First-principles data

At the transition-state theory on r²SCAN+rVV10 level, a single Ir adatom on 1.5% biaxially tensile-strained Cu(110) (remark: not checked against measurements; the adatom is metastable, as it's lower once it enters or rearranges the surface) shows a k_hop per path along the easiest direction (T = 25 °C) of 1800 s⁻¹, a k_hop per path along the easiest direction (T = 100 °C) of 120000 s⁻¹, a k_hop per path along the easiest direction (T = 250 °C) of 1.4e+07 s⁻¹ and a k_hop per path along the easiest direction (T = 400 °C) of 2e+08 s⁻¹.
At the transition-state theory on r²SCAN+rVV10 level, a single W adatom on 1.5% biaxially tensile-strained Ru(0001) (remark: not checked against measurements) shows a k_hop per path along the easiest direction (T = 25 °C) of 51 s⁻¹, a k_hop per path along the easiest direction (T = 100 °C) of 7100 s⁻¹, a k_hop per path along the easiest direction (T = 250 °C) of 2e+06 s⁻¹ and a k_hop per path along the easiest direction (T = 400 °C) of 4.4e+07 s⁻¹.
At the transition-state theory on RPBE with r²SCAN+rVV10's prefactor level, a single Cu adatom on Mo(110) with Ta in a quarter of its top layer (remark: not checked against measurements; the added element's arrangement is assumed) shows a k_hop per path along the easiest direction (T = 25 °C) of 6.4e+06 s⁻¹, a k_hop per path along the easiest direction (T = 100 °C) of 7.7e+07 s⁻¹, a k_hop per path along the easiest direction (T = 250 °C) of 1.3e+09 s⁻¹ and a k_hop per path along the easiest direction (T = 400 °C) of 6.2e+09 s⁻¹.